crystal & symmetry & method & result & measured \\
\hline
Sr$_{7}$Br$_{12}$ & R$\bar{3}$, #148 & HSEsol & calculated E$_{g}$^dir 1.73 eV; volumetric mass density 3.33 g/cm³; energy relative to the most stable decomposition products 78 meV per atom & - \\
CaGeO$_{3}$ & Cmcm, #63 & hybrid DFT (HSE06) & calculated E$_{g}$^dir 4.97 eV; volumetric mass density 3.69 g/cm³ & CaGeO3 (perovskite, Pnma): density = 5.17 g/cm³ \\
LiSrTeF & P4/nmm & DFT (r2SCAN) & calculated E$_{g}$^dir 3.13 eV & - \\
BaMgHgAs$_{2}$ & Pnma, #62 & hybrid DFT (HSE06) & calculated E$_{g}$^dir 1.02 eV & - \\
Cs$_{3}$AcV$_{2}$O$_{8}$ & P$\bar{3}$m1, #164 & hybrid DFT (HSE06) & calculated E$_{g}$^dir 5.14 eV & - \\
NaCu$_{2}$VSe$_{4}$ & P1, #1 & hybrid DFT (HSE06) & calculated E$_{g}$^dir 1.59 eV & - \\
LiHF$_{2}$ & P3$_{2}$21, #154 & hybrid DFT (HSE06) & calculated E$_{g}$^dir 9.92 eV; volumetric mass density 1.66 g/cm³; energy relative to the most stable decomposition products 19 meV per atom & LiHF2 (R-3m): density = 2.22 g/cm³ \\
Na$_{2}$CoO$_{3}$ & Cmcm, #63 & DFT (r2SCAN) & calculated E$_{g}$^dir 0.74 eV & - \\